Crystal; Symmetry; Case; Theory; Result
MgSn4Te5; C2/m; -; r²SCAN; "lattice parameter a 7.721 Å; b-axis lattice constant 4.457 Å; c 18.35 Å"
thortveitite-type scandium digermanate; -; Pb-for-Sc substitution (Pb_Sc), 1/6 substitution; HSE06; "lattice parameter a 6.659 Å; b-axis lattice constant 8.760 Å; c 4.913 Å; mean dopant-site bond length (CN = 6) 2.385 Å; change in cell volume per atom 2.099 %"
RhIn5; Pmma; Sn-for-In substitution (Sn_In) (site 1 of 4), 1/20 substitution; r²SCAN; "lattice parameter a 8.849 Å; b-axis lattice constant 4.189 Å; c 7.359 Å; mean dopant-site bond length (CN = 2) 2.617 Å; change in cell volume per atom 0.241 %"
Ca2PtAuN; P4/mmm; -; r²SCAN; "lattice parameter a 4.991 Å; c 3.856 Å"
Pt5SnSb; P4/mmm; Si-for-Sb substitution (Si_Sb), 1/4 substitution; r²SCAN; "lattice parameter a 4.023 Å; c 7.444 Å; mean dopant-site bond length (CN = 8) 2.520 Å; change in cell volume per atom -2.167 %"
ZrNiAuAl; P-6m2; Li-for-Ni substitution (Li_Ni), 1/8 substitution; r²SCAN; "lattice parameter a 4.273 Å; c 8.380 Å; mean dopant-site bond length (CN = 11) 2.787 Å; change in cell volume per atom 0.797 %"
Mg2ZnO3; Ama2; -; r²SCAN; "lattice parameter a 5.587 Å; b-axis lattice constant 7.895 Å; c 7.855 Å"
Ga4AlN2P3; R3m; -; r²SCAN; "lattice parameter a 3.600 Å; c 44.19 Å"
Sc2Ga2AlN5; C2/m; S substituting for N (next to 4 Ga and 2 Sc), 1 in 15; r²SCAN; "lattice parameter a 10.21 Å; b-axis lattice constant 3.052 Å; c 7.686 Å; mean dopant-site bond length (CN = 6) 2.426 Å; change in cell volume per atom 8.180 %"
Rh5NiIn6; P2/m; -; r²SCAN; "lattice parameter a 4.593 Å; b-axis lattice constant 6.203 Å; c 7.064 Å; density ρ 10.73 g/cc; mean nearest-neighbor separation 2.755 Å; lattice parameter β (conventional cell) 103.8 degrees"
2H-niobium(IV) selenide; -; Hf-for-Nb substitution (Hf_Nb), 1/8 substitution; r²SCAN+D3(BJ); "lattice parameter a 3.484 Å; c 12.92 Å; mean dopant-site bond length (CN = 6) 2.650 Å; change in cell volume per atom 1.522 %"
Ti2Zn5Sn; Pbam; Mo-for-Ti substitution (Mo_Ti), 1/8 substitution; r²SCAN; "lattice parameter a 5.618 Å; b-axis lattice constant 11.20 Å; c 3.931 Å; mean dopant-site bond length (CN = 12) 2.792 Å; change in cell volume per atom -0.621 %"
Zr2Ti2VC5; R-3m; -; r²SCAN; "lattice parameter a 3.157 Å; c 38.39 Å"
NaAsS2; Cc; -; r²SCAN; "lattice parameter a 12.60 Å; b-axis lattice constant 5.759 Å; c 5.635 Å"
Ge2Si5C5Sn2; R3m; -; r²SCAN; "lattice parameter a 3.427 Å; c 60.60 Å"
HfTa4Ir5; P4/mmm; -; r²SCAN; "lattice parameter a 2.900 Å; c 19.11 Å; density ρ 19.25 g/cc; mean nearest-neighbor separation 2.794 Å; minimum distance between any two atoms 2.777 Å"
Cd3STe2; Imm2; P-for-S substitution (P_S), 1/5 substitution; r²SCAN; "lattice parameter a 4.447 Å; b-axis lattice constant 13.44 Å; c 6.342 Å; mean dopant-site bond length (CN = 4) 2.506 Å; change in cell volume per atom -0.124 %"
Y4Rh3Pd; P4/mmm; Pt-for-Rh substitution (Pt_Rh) (site 3 of 3), 1/12 substitution; r²SCAN; "lattice parameter a 4.854 Å; c 6.914 Å; mean dopant-site bond length (CN = 8) 2.978 Å; change in cell volume per atom 0.381 %"
RbZn4P3; R-3m; Si-for-P substitution (Si_P) (4-fold site), 1/12 substitution; r²SCAN; "lattice parameter a 4.024 Å; c 35.47 Å; mean dopant-site bond length (CN = 4) 2.382 Å; change in cell volume per atom 0.750 %"
Ag3Al5; P-4m2; Pd-for-Ag substitution (Pd_Ag) (next to 4 Ag and 8 Al), 1/12 substitution; r²SCAN; "lattice parameter a 4.019 Å; c 8.100 Å; mean dopant-site bond length (CN = 12) 2.817 Å; change in cell volume per atom -0.985 %"
GaAl5As4Sb2; P2; Se-for-As substitution (Se_As) (site 3 of 3), 6.25% Se-doped; r²SCAN; "lattice parameter a 5.854 Å; b-axis lattice constant 5.850 Å; c 9.214 Å; mean dopant-site bond length (CN = 4) 2.578 Å; change in cell volume per atom 0.250 %"
Hf2S3; R-3; -; r²SCAN; "lattice parameter a 6.193 Å; c 18.32 Å"
stannite Cu2HgGeS4; -; Ga-for-Cu substitution (Ga_Cu), 1/10 substitution; r²SCAN; "lattice parameter a 5.583 Å; c 10.47 Å; mean dopant-site bond length (CN = 4) 2.332 Å; change in cell volume per atom 2.522 %"
SrGa2B2O7; R32; Ge-for-Ga substitution (Ge_Ga), 25% Ge-doped; r²SCAN; "lattice parameter a 4.937 Å; c 25.38 Å; mean dopant-site bond length (CN = 4) 1.887 Å; change in cell volume per atom 1.663 %"